Computed values

HSE06 predicts that the (10-11) surface of AgCu8 in R-3 (7.6 Å film) has a WF of 4.2 eV.
r²SCAN+rVV10+SOC gives the (100) surface plane of Ca2In3 in Fdd2, orthorhombic (t_film = 10.8 Å) a WF of 3.4 eV.
r2SCAN predicts that a (110)-oriented slab of La5ScZn4 (thickness ~8 Å, Cu replacing the outermost Zn atoms) has a WF of 2.8 eV.
optB86b-vdW predicts that the (010) surface plane of La2YRhPd2Sn3 in Amm2, orthorhombic (t_film = 19.6 Å) has a WF of 2.9 eV.
r²SCAN+rVV10 predicts that the (111) surface plane of La2NiGa6 in Fm-3m, cubic (t_film = 10.2 Å) has a WF of 3.9 eV.
PBEsol gives the (010) surface plane of Rb2LiAs in Cmcm, orthorhombic (t_film = 20.5 Å) (remark: doubtful) a WF of 2.7 eV.
LDA predicts that the (010) surface plane of Sr2AgAl in P2_1/m, monoclinic (t_film = 11.6 Å) has a WF of 3.0 eV.
r2SCAN gives the (100) surface plane of AlSnS2 in I4/mcm, tetragonal (t_film = 15.6 Å) (remark: doubtful) a WF of 4.4 eV.
r²SCAN+D3(BJ) predicts that a nanosheet of TiAsS4 in P2/m, monoclinic (1L nanosheet) has a WF of 6.2 eV.
PBEsol gives the (110) surface plane of TaRu3Si2 in P4/mmm, tetragonal (t_film = 8.2 Å) a WF of 4.8 eV.
r²SCAN+rVV10 predicts that the (0001) surface plane of Co2Sn3 in P6_3/mmc, hexagonal (t_film = 18.9 Å) has a WF of 4.3 eV.
PBEsol gives the (0001) surface plane of Ag4Cu in R-3m, rhombohedral (t_film = 11.4 Å) a WF of 4.7 eV.
HSEsol gives the (100) surface plane of Nb3WMo2 in Cmmm, orthorhombic (t_film = 6.8 Å) (remark: doubtful: the cells may differ in a second way, such as a distortion that only some of them made, so their differences needn't come from the stated change) a WF of 4.8 eV.
LDA+SOC predicts that a (001)-oriented slab of YbPdZn (thickness ~8 Å, Ce replacing the outermost Yb atoms) has a WF of 3.0 eV.
r2SCAN predicts that a (010)-oriented slab of CaIr2B2 (thickness ~9 Å, Sr replacing the outermost Ca atoms) has a WF of 3.9 eV.
PBEsol predicts that the (110) surface plane of HfTiCu in I4mm, tetragonal (t_film = 8.6 Å) has a WF of 4.0 eV.
vdW-DF-C09 predicts that the (10-10) surface plane of LaScPt2Ge2 in P-3m1, trigonal (t_film = 15.1 Å) has a WF of 4.6 eV.
PBEsol predicts that the (110) surface plane of V3Cr in P4/mmm, tetragonal (t_film = 4.1 Å) has a WF of 4.7 eV.
r2SCAN gives the (010) surface plane of HfNb11 in Cmmm, orthorhombic (t_film = 7.0 Å) a WF of 4.7 eV.
r2SCAN predicts that the (11-20) surface plane of palladium sulfide in P6_3/mmc, hexagonal (t_film = 7.2 Å) has a WF of 5.3 eV.
vdW-DF3-opt2 gives a (100)-oriented slab of HfZrZn4 (approximately 8 Å in thickness, {11-20}-oriented in the parent hexagonal frame, mercury in place of the outermost zinc) a WF of 5.1 eV.
PBEsol predicts that a (010) film of Au2Ag6Sb (about 13 Å thick (on the ordered crystal's own axes), with Hg for the outermost Ag) has a WF of 4.5 eV.
PBEsol gives the (10-10) surface plane of In2AlN3 in P-3m1, trigonal (t_film = 13.6 Å) a WF of 5.0 eV.
SCAN+rVV10 predicts that the (110) surface plane of Sn3Sb2As in I4/mmm, tetragonal (t_film = 12.0 Å) has a WF of 4.7 eV.
r2SCAN gives the (10-10) surface plane of V3Cr3Ge2 in R32, rhombohedral (t_film = 3.8 Å) a WF of 4.3 eV.
v2-sregTM predicts that the (110) surface plane of CaZrIr2 in P4/mmm, tetragonal (t_film = 4.5 Å) has a WF of 3.6 eV.
PBEsol predicts that the (100) surface plane of SrCu2AsSb in P4/nmm, tetragonal (t_film = 6.6 Å) has a WF of 4.1 eV.
LDA predicts that the (110) surface plane of TiV2Ru in F-43m, cubic (t_film = 6.4 Å) has a WF of 4.4 eV.
vdW-DF-cx predicts that the (101) surface of TaNb2W3 in P4/mmm (12.2 Å film) has a WF of 4.0 eV.
BEEF-vdW gives a (110)-oriented slab of Ti2VSn (thickness: approx. 12 Å, indexing: ordered cell) (remark: doubtful: the cells may be in different spin or electronic states, so their differences needn't come from the stated change) a WF of 4.6 eV.
r2SCAN predicts that the (001) surface plane of TaRh in P4/nmm, tetragonal (t_film = 6.0 Å) has a WF of 4.1 eV.
N12 predicts that a (001)-oriented slab of Cr2Rh5 (approximately 10 Å in thickness, {11-23}-oriented in the parent hexagonal frame, gold in place of the outermost rhodium) (remark: doubtful) has a WF of 4.3 eV.